First-principles data

formula & symmetry & theory & result \\
\hline
Nb4Rh4As3P & Pm & r2SCAN & P–neighbour distance averaged over the 9 closest atoms 2.553 Å; As–neighbour distance averaged over the 9 closest atoms 2.618 Å \\
La$_2$PSbY & #26 & r2SCAN & P–neighbour distance averaged over the 9 closest atoms 3.197 Å \\
La4Y2Sb3P & Amm2 & r2SCAN & P–neighbour distance averaged over the 9 closest atoms 3.216 Å \\